Crystal & Case & Functional & Remark & Segregation energy from the film's middle (negative if favorable) [eV per La] \\
\hline
free-standing (001) slab of polar orthorhombic (Pca21) Hf$_{0.5}$Zr$_{0.5}$O$_{2}$ with 6 cation layers & polar axis c, Hf and Zr in alternate planes, 1×2 cell, with 2 × (OH⁻ added on the positive face and H⁺ added on the negative face), doped with 2 La for Hf and 1 O vacancy per 53 Å² cell, dopants in the outermost cation layer at the polarization's positive face & one-shot HSE06 on r²SCAN+rVV10 orbitals and geometries & the same calculation in r2SCAN+rVV10 missed its lab check; includes a lasting rearrangement of the host; includes a rearrangement of a face with the dopants in the middle & -0.838 \\
free-standing (-111) slab of monoclinic (P21/c) ZrO$_{2}$ with 6 cation layers & bare, doped with 2 La for Zr and 1 O vacancy per 44 Å² cell, dopants in the second cation layer & r²SCAN+rVV10 & this method missed its lab check; includes a move of the O vacancy to the surface & -0.372 \\
a free-standing (010) film of 6 cation layers cut from polar orthorhombic (Pca21) HfO2 & polar axis c, 2×1 cell, bare, doped with 1 La for Hf and 1 interstitial H per 53 Å² cell, dopants in the second cation layer at the face with the higher vacuum level before doping & r²SCAN+rVV10 & this method missed its lab check & -0.600 \\